Calculated properties

L10 iron palladium by r2SCAN meta-GGA (remark: doubtful: it includes the strain energy of another functional's geometry) => energy relative to the CsCl type structure -104.4 meV/atom
NiAl (P213) by RPA@r2SCAN => energy relative to the CsCl type structure 23.63 meV/atom
VNi (Pmma) by MS-B86bl (remark: doubtful: it includes the strain energy of another functional's geometry) => energy relative to the CsCl type structure -151.0 meV/atom
TiBi (P63/mmc), started as P63/mmc by HSE06 hybrid DFT (remark: doubtful: it includes the strain energy of another functional's geometry) => energy relative to the CsCl type structure -150.8 meV/atom
PdCu (Pnma) by AM05 (remark: doubtful: it includes the strain energy of another functional's geometry) => energy relative to the CsCl type structure 22.83 meV/atom
AgSn (P63/mmc) by PET-MAD-S 1.6 (machine-learned potential) => energy relative to the CsCl type structure -97.08 meV/atom